Within GGA-PBEsol, the point defect V_Na⁰ (site 1 of 2) in Na₃LaCl₆ in R3̄, no. 148 (30-atom host supercell) is found to have a calculated largest gap near E_F of 4.615 eV and a calculated energy gap between occupied and unoccupied states of 0.000 eV.